Crystal & Symmetry & System & Functional & Remark & Result \\
\hline
rhombohedral TiBi$_{2}$PbO$_{6}$ & R3, #146 & - & MACE-MPA-0 (machine-learned potential) & - & cell volume per atom 15.8 Å^3/atom \\
Na2Al2SeS3 & P1 & - & MS2 & - & electron effective mass 0.30 mₑ \\
monoclinic AgIrTe$_{4}$ & P2/m, #10 & at 1 GPa & DFT-PBEsol & - & minimum optical phonon frequency ω$_{min}$ at the Γ point (imaginary modes negative) 63.79 cm^-1 \\
trigonal Ga$_{3}$In$_{3}$P$_{4}$Sb$_{2}$ & P3m1, #156 & +1.5% shear deformation between [11$\bar{2}$0] and [1$\bar{1}$00] & DFT-r2SCAN & without LO-TO splitting & highest optical phonon frequency at Γ 361 cm^-1 \\
monoclinic HSbS$_{2}$ & C2/m, #12 & (010)-plane biaxial strain: +1.6% & HSE06+D3(BJ) & without LO-TO splitting & highest optical phonon frequency at Γ 2627 cm^-1 \\
monoclinic In$_{4}$SiGe$_{3}$P$_{4}$ & Cm, #8 & - & PET-MAD-S 1.6 (machine-learned potential) & - & Hill shear modulus 33.93 GPa; modulus of elasticity (Hill average) 86.55 GPa; Poisson's ratio (Voigt–Reuss–Hill average) 0.276; Vickers hardness H$_{V}$ from an empirical formula 5.123 GPa; polycrystalline longitudinal sound velocity 4.847 km s⁻¹; polycrystalline shear wave velocity 2.698 km s⁻¹ \\
trigonal GaPbCsCl$_{6}$ & P312, #149 & - & DFT-r2SCAN & doubtful & hole eff. mass (directional harmonic avg.) 8.101 mₑ \\
tetragonal Pd$_{4}$S & P$\bar{4}$2$_{1}$c, #114 & +1.2% uniaxial deformation along [100] & PET-OMat-S (machine-learned potential) & without LO-TO splitting & highest optical phonon frequency at Γ 296 cm^-1 \\
tetragonal InS & I4/mmm, #139 & - & vdW-DF3-opt2 & - & energy relative to the Pnnm phase 18.92 meV/atom \\
trigonal TaZrN$_{2}$ & P$\bar{3}$m1, #164 & - & optB88-vdW & - & DOS near E$_{F}$ (about ±0.2 eV) 0.412 states/eV per atom; average Fermi velocity 4.865 10⁵ m/s \\
orthorhombic Ir$_{2}$W & Cmcm, #63 & - & DFT-PBEsol & - & E$_{form}$ -0.31 eV/atom \\
monoclinic ordered Si$_{0.5}$Ge$_{0.25}$Sn$_{0.25}$ & Cm, #8 & - & DFT (LDA) & - & DOS near E$_{F}$ (about ±0.2 eV) 0.338 states/eV per atom; average Fermi velocity 9.115 10⁵ m/s \\
tetragonal Ca$_{2}$SrBaO$_{4}$ & P4/mmm, #123 & - & r²SCAN+D3(BJ)-ATM & - & E$_{form}$ -2.95 eV/atom \\
monoclinic GaAl$_{2}$InAsP$_{3}$ & Pm, #6 & - & DFT-PBEsol & - & minimum optical phonon frequency ω$_{min}$ at the Γ point (imaginary modes negative) 59.33 cm^-1 \\
tetragonal TaGeAs & I4mm, #107 & - & DFT-HSE06 & - & calculated VBM–CBM gap 0.00 eV \\
Rb3WS4 & I-43m & - & DFT-r2SCAN & - & DOS near E$_{F}$ (about ±0.4 eV) 0.568 states/eV per atom; highest Γ-point phonon frequency of the simulation cell 429.6 cm^-1 \\
rhombohedral VMnF$_{6}$ & R$\bar{3}$, #148 & - & PBEsol+SOC & - & magnetic moment 0.75 μ_B/atom \\
rhombohedral AlScBi$_{2}$O$_{6}$ & R3, #146 & (0001)-plane biaxial strain: +1.5% & DFT (LDA) & - & ΔE vs. the undeformed cell 5.508 meV/atom; average of the two in-plane principal stresses (tension taken as positive) 5.163 GPa \\
monoclinic Se$_{2}$O & C2, #5 & - & MACE-MPA-0+D3(BJ) (machine-learned potential) & without LO-TO splitting & highest optical phonon frequency at Γ 455 cm^-1 \\
cinnabar (HgS) & - & +1.5% uniaxial deformation along [0001] & r²SCAN+D3(BJ) & - & average lateral strain -0.498 % \\
Na2Ga2O2SSe & Pm & -2% biaxial strain in the (001) plane & DFT-r2SCAN & - & a-axis length 5.534 Å; unit-cell edge length b 3.660 Å; unit-cell edge length c 7.382 Å; ρ 3.648 g/cm³; mean nearest-neighbour distance 2.087 Å; smallest first-neighbour distance of sodium 2.331 Å \\
cubic Rb$_{2}$CsAs & Fm$\bar{3}$m, #225 & - & PET-OMAD-S (machine-learned potential) & without LO-TO splitting & highest optical phonon frequency at Γ 87 cm^-1 \\
orthorhombic Al$_{2}$Ga$_{3}$InAs$_{6}$ & Pmm2, #25 & - & DFT-r2SCAN & without LO-TO splitting & highest optical phonon frequency at Γ 372 cm^-1 \\
tetragonal GaZn$_{2}$AuLa & I$\bar{4}$m2, #119 & - & DFT-HSE06 & - & cell volume per atom 20.5 Å^3/atom \\
MgPb2SnSe3S & Pm & - & DFT-PBEsol & - & Hill shear modulus 27.15 GPa; modulus of elasticity (Hill average) 69.23 GPa; highest Γ-point phonon frequency of the simulation cell 202.7 cm^-1; mixing energy relative to MgPb$_{2}$SnS$_{4}$ and MgPb$_{2}$SnSe$_{4}$ in the P2/m structure 5.73 meV/atom; Poisson's ratio (Voigt–Reuss–Hill average) 0.275; polycrystalline longitudinal sound velocity 3.594 km s⁻¹ \\
cubic PdFe$_{3}$O & Pm$\bar{3}$m, #221 & lattice parameters set to Fe$_{3}$PdN values & DFT-PBEsol & - & magnetic moment 1.56 μ_B/atom \\
FeAl & Cmcm & - & DFT (LDA) & - & magnetic moment 0.64 μ_B/atom \\
monoclinic Tl$_{2}$SrBa$_{2}$AsP$_{3}$ & Cm, #8 & - & DFT-r2SCAN & - & E$_{form}$ -0.81 eV/atom \\
NiSi & P4/nmm & - & DFT-PBEsol & - & minimum optical phonon frequency ω$_{min}$ at the Γ point (imaginary modes negative) 190.7 cm^-1 \\
orthorhombic Al$_{4}$CuRu$_{3}$ & Pmmm, #47 & - & OFR2 & - & cell volume per atom 13.1 Å^3/atom \\
cubic ordered Ti$_{0.5}$Hf$_{0.5}$Cr$_{2}$ & F$\bar{4}$3m, #216 & - & DFT-PBEsol & - & E$_{form}$ -0.10 eV/atom \\
Mo2Si & P4/nmm & - & r²SCAN+SOC & - & DOS near E$_{F}$ (about ±0.2 eV) 0.681 states/eV per atom \\